Simulation summary

[MACE-MPA-0 (machine-learned potential)] TiTa3O8 (P2/m): lowest optical phonon frequency at Γ (imaginary shown as negative) = 60.40 cm⁻¹
[PET-OMat-S (machine-learned potential)] NaLaAg10 (P6/mmm): lowest optical phonon frequency at Γ (imaginary shown as negative) = 32.16 cm⁻¹
[r²SCAN] CaC2-type LaC2: lowest optical phonon frequency at Γ (imaginary shown as negative) = 277.9 cm⁻¹
[GGA-PBE] cubic K2PtBr6: lowest optical phonon frequency at Γ (imaginary shown as negative) = -25.85 cm⁻¹
[rigid-ion Morse (force field)] TiSiO4 (Pmc21): lowest optical phonon frequency at Γ (imaginary shown as negative) = 28.37 cm⁻¹
[GGA-PBEsol] Ti2CO2 (I-4m2): lowest optical phonon frequency at Γ (imaginary shown as negative) = 165.9 cm⁻¹
[PET-OMAD-S (machine-learned potential)] CdZnO2 (P3m1): lowest optical phonon frequency at Γ (imaginary shown as negative) = 64.08 cm⁻¹
[SevenNet-l3i5 (machine-learned potential)] La5ScO9 (P3m1): lowest optical phonon frequency at Γ (imaginary shown as negative) = -78.15 cm⁻¹
[PET-OMAD-S (machine-learned potential)] Sn3Si2C3 (Amm2): lowest optical phonon frequency at Γ (imaginary shown as negative) = -93.30 cm⁻¹
[SevenNet-0 (machine-learned potential)] ordered MoTe1.5S0.5, two-dimensional crystal, both in-plane lattice constants changed by +2.4%: lowest optical phonon frequency at Γ (imaginary shown as negative) = 48.61 cm⁻¹
[PET-MAD-S 1.6 (machine-learned potential)] β-CoGa, biaxially strained by -3% in the (001) plane: lowest optical phonon frequency at Γ (imaginary shown as negative) = 245.7 cm⁻¹
[GGA-PBE] Ca2SbPO6 (Fm-3m), under 12 GPa: lowest optical phonon frequency at Γ (imaginary shown as negative) = -224.6 cm⁻¹
[MACE-MPA-0 (machine-learned potential)] V2MoRu (Fm-3m), under 6 GPa: lowest optical phonon frequency at Γ (imaginary shown as negative) = 197.9 cm⁻¹
[vdW-DF2] NiAg (R-3m): lowest optical phonon frequency at Γ (imaginary shown as negative) = 91.73 cm⁻¹
[GGA-PBEsol] hexagonal close-packed Al, +1% equibiaxial strain in (0001), other strain components zero: lowest optical phonon frequency at Γ (imaginary shown as negative) = 138.5 cm⁻¹
[PET-OMAD-S (machine-learned potential)] InSe (I4/mcm): lowest optical phonon frequency at Γ (imaginary shown as negative) = -32.00 cm⁻¹
[PET-MAD-S 1.6 (machine-learned potential)] ordered Sn0.5Ge0.25Si0.25 (P-4m2), under 3 GPa: lowest optical phonon frequency at Γ (imaginary shown as negative) = 46.11 cm⁻¹
[PET-OMat-S (machine-learned potential)] InBAlAs3 (Cm): lowest optical phonon frequency at Γ (imaginary shown as negative) = 69.84 cm⁻¹
[GGA-PBE] ScGe2TaO6 (Fm-3m): lowest optical phonon frequency at Γ (imaginary shown as negative) = -255.5 cm⁻¹
[MEAM (force field)] PdNi2 (Immm): lowest optical phonon frequency at Γ (imaginary shown as negative) = 158.1 cm⁻¹
[PET-MAD-S 1.6+D3(BJ) (machine-learned potential)] AlB3P4 (Imm2) (remark: doubtful: it relaxed to a cell whose proportions differ from the given one's by over 8%): lowest optical phonon frequency at Γ (imaginary shown as negative) = -176.9 cm⁻¹
[r²SCAN] L21 FeCo2Ge: lowest optical phonon frequency at Γ (imaginary shown as negative) = 216.3 cm⁻¹
[r²SCAN] HgZn2STe2 (P3m1): lowest optical phonon frequency at Γ (imaginary shown as negative) = 22.53 cm⁻¹
[PET-OMat-S (machine-learned potential)] wurtzite InAs (P63mc), biaxially strained by +0.5% in the (11-20) plane: lowest optical phonon frequency at Γ (imaginary shown as negative) = 41.28 cm⁻¹